r2SCAN predicts that O8 Ti3 V1 [Immm] has a total magnetic moment per atom of 0.08 μB/atom.
HISS gives La1 Mn1 O6 Sb1 [P312] (at 9 GPa) a total magnetic moment per atom of 0.33 μB/atom.
PBEsol gives Co2 Ni1 Pd1 Pt2 [P4mm] a total magnetic moment per atom of 0.91 μB/atom.
r2SCAN predicts that Ca1 O6 Ru1 Sr2 [I4/m] has a total magnetic moment per atom of 0.20 μB/atom.
MS-PBEl predicts that Al3 Fe1 Ru4 [P4/mmm] (-2.25% uniaxial strain along [001], other dimensions held) has a total magnetic moment per atom of 0.00 μB/atom.
r2SCAN predicts that Co2 Mn1 Ni9 [P4/mmm] has a total magnetic moment per atom of 1.17 μB/atom.
PBEsol gives HoPo (holmium polonide) [I4/mmm] (+3% biaxial strain in the (001) plane, other dimensions held) a total magnetic moment per atom of 0.00 μB/atom.
HSE06 predicts that Al1 Co1 Ni2 [P4/mmm] has a total magnetic moment per atom of 0.57 μB/atom.
r2SCAN predicts that Hf2 Ir1 Mn3 [R-3m] (spins parallel) has a total magnetic moment per atom of 0.95 μB/atom.
PBEsol gives Be1 Fe2 Si1 [Fm-3m] a total magnetic moment per atom of 0.27 μB/atom.
PBEsol predicts that Co4 Nb1 Ru1 [F-43m] (+0.75% biaxial strain in the (111) plane) has a total magnetic moment per atom of 0.98 μB/atom.
SOGGA gives Cu2 I6 Mo1 [R-3] a total magnetic moment per atom of 0.22 μB/atom.
r2SCAN gives Mn3Ni7 [C2/m] (remark: not the ground state) a total magnetic moment per atom of 1.55 μB/atom.
vdW-DF2 gives As3 Cr1 S2 Se6 [C2/m] a total magnetic moment per atom of 0.14 μB/atom.
WC gives HfZr2VS8 [C222] a total magnetic moment per atom of 0.08 μB/atom.
PBEsol predicts that Co1 Ge4 Ir2 [C2/m] has a total magnetic moment per atom of 0.06 μB/atom.
r2SCAN predicts that Cr3 Fe5 [Cmmm] (+1% biaxial strain in the (001) plane) (remark: doubtful) has a total magnetic moment per atom of 0.82 μB/atom.
MS2 predicts that Ca1 Fe1 N2 Sr1 [C2/m] (-2.25% uniaxial strain along [100], other dimensions held) has a total magnetic moment per atom of 0.00 μB/atom.
r2SCAN predicts that CuAlF6 [P-3] (-2.4% biaxial strain in the (0001) plane) (remark: doubtful) has a total magnetic moment per atom of 0.08 μB/atom.
r2SCAN gives Ga2 Ge1 Mn5 [I-4m2] (remark: not the ground state) a total magnetic moment per atom of 0.00 μB/atom.
r2SCAN gives Co2RuNiCu3 [Amm2] a total magnetic moment per atom of 0.85 μB/atom.
PBEsol predicts that BaCaMn4Sb4 [Pm] has a total magnetic moment per atom of 0.95 μB/atom.
mBJ gives Rb2NiCl5 [I4mm] a total magnetic moment per atom of 0.12 μB/atom.
r2SCAN+rVV10 predicts that Y2PdMn3Ga4 [P-4m2] has a total magnetic moment per atom of 1.14 μB/atom.
PBEsol gives Cr3Se4 [P-1] a total magnetic moment per atom of 0.00 μB/atom.
HISS gives Fe7 Ir3 Ni3 Pd1 [P4mm] (remark: doubtful: the run may have ended in a false, metastable or unconverged electronic or spin state) a total magnetic moment per atom of 1.98 μB/atom.
r2SCAN predicts that TiV2NbO8 [P2/m] (at 5 GPa) has a total magnetic moment per atom of 0.25 μB/atom.
PBEsol predicts that Ba2 Co1 Hg1 O4 [P2/m] has a total magnetic moment per atom of 0.38 μB/atom.
PBEsol gives Ag1 Co1 Ni1 [P3m1] (on the lattice of CoNiCu) a total magnetic moment per atom of 0.67 μB/atom.
LDA predicts that Mn1 Ni3 Sc2 [Cmmm] (-0.8% uniaxial strain along [001]) has a total magnetic moment per atom of 0.64 μB/atom.
optB86b-vdW+SOC gives Co1 Mo3 V4 [P4/mmm] a total magnetic moment per atom of 0.14 μB/atom.
PBEsol gives Co4 Mo3 Sn2 [P-3m1] (+1.12% shear strain between [1-100] and [0001]) a total magnetic moment per atom of 0.64 μB/atom.